Calculated properties

* cubic perovskite FeBaO$_{3}$, Ge at the Fe position, 1 of 7 replaced: PBEsol (remark: doubtful: the result may have an error that comes from the set-up or the analysis) largest spin moment on one atom 2.804 μB
* TiMnF$_{6}$ in Fm$\bar{3}$m, (001)-oriented surface, 7.9-Å-thick slab: r2SCAN+rVV10 largest spin moment on one atom 4.317 μB